{"compound": "HfO2 on InGaZn4O7 (both amorphous)", "system": "O vacancy with added NH (charge +4; 0.4 Å into the amorphous InGaZn4O7 from the interface; nearest its centre are N at 1.2 Å, H at 1.2 Å and O at 1.5 Å) in a stack", "method": "PBEsol on HSE06 geometries", "remark": "atoms' shifts narrowly missed their lab check; one small model of the interface; includes a wider rearrangement of the stack; atoms move off their sites; the passivant doesn't stay bonded at the defect", "defect-induced Zn 2p BE shift in the initial-state approximation (one atom, 3.5 Å from the defect center) [eV]": 0.24, "defect-induced O 1s BE shift in the initial-state approximation (one atom, 3.5 Å from the defect center) [eV]": 0.63, "defect-induced O 1s BE shift in the initial-state approximation (one atom, 3.9 Å from the defect center) [eV]": 0.07, "defect-induced Hf 4f BE shift in the initial-state approximation (one atom, 4.0 Å from the defect center) [eV]": 0.73, "defect-induced Hf 4f BE shift in the initial-state approximation (one atom, 4.1 Å from the defect center) [eV]": 0.74}
{"compound": "amorphous HfO2 on amorphous In3GaZn2O8", "system": "N on O's site with added H (charge +3; spin moment 1 μB; 1.8 Å into the amorphous In3GaZn2O8 from the interface; nearest its centre are Zn at 1.1 Å, O at 1.5 Å and H at 1.9 Å) in a stack", "method": "PBEsol on HSE06 geometries", "remark": "atoms' shifts narrowly missed their lab check; one small model of the interface; includes a wider rearrangement of the stack; atoms move off their sites; a lower structure may be missing", "defect-induced Zn 2p BE shift in the initial-state approximation (one atom, 1.1 Å from the defect center) [eV]": 0.85, "defect-induced O 1s BE shift in the initial-state approximation (one atom, 1.5 Å from the defect center) [eV]": 0.97, "defect-induced O 1s BE shift in the initial-state approximation (one atom, 2.5 Å from the defect center) [eV]": 0.49, "defect-induced In 3d BE shift in the initial-state approximation (one atom, 2.6 Å from the defect center) [eV]": 0.64, "defect-induced O 1s BE shift in the initial-state approximation (one atom, 2.6 Å from the defect center) [eV]": 1.48, "defect-induced ΔEB(O 1s) (initial state, one atom 3.0 Å from the defect center, 3rd highest of 3 distinct values there) [eV]": 0.46}
{"compound": "Al2O3 on In3GaZn2O8 (both amorphous)", "system": "O vacancy with added 2 H (charge +2; 2.0 Å into the amorphous In3GaZn2O8 from the interface; nearest its centre are H at 1.2 Å, O at 1.2 Å and H at 1.3 Å) in a stack", "method": "PBEsol on HSE06 geometries", "remark": "atoms' shifts narrowly missed their lab check; one small model of the interface; includes a wider rearrangement of the stack; the passivant doesn't stay bonded at the defect", "defect-induced Zn 2p BE shift in the initial-state approximation (one atom, 4.7 Å from the defect center) [eV]": 0.78}
{"compound": "Al2O3 on InGaZn4O7 (both amorphous)", "system": "O vacancy with added NH (charge 0; at the interface; nearest its centre are H at 0.5 Å, N at 0.5 Å and Ga at 2.1 Å) in a stack", "method": "PBEsol on HSE06 geometries", "remark": "atoms' shifts narrowly missed their lab check; one small model of the interface; includes a wider rearrangement of the stack; atoms move off their sites", "defect-induced Zn 2p BE shift in the initial-state approximation (one atom, 3.4 Å from the defect center) [eV]": 0.13, "defect-induced ΔEB(O 1s) (initial state, one atom 3.4 Å from the defect center, 3rd highest of 3 distinct values there) [eV]": -1.39, "initial-state O 1s core-level shift (CLS) in binding energy due to the defect for a single atom at 3.4 Å from its centre (2nd highest in value of 3 inequivalent sites there) [eV]": -0.32, "defect-induced chemical shift of the oxygen 1s binding energy (initial state, one atom, highest value among 3 environments at 3.4 Å from the defect centre) [eV]": 0.43}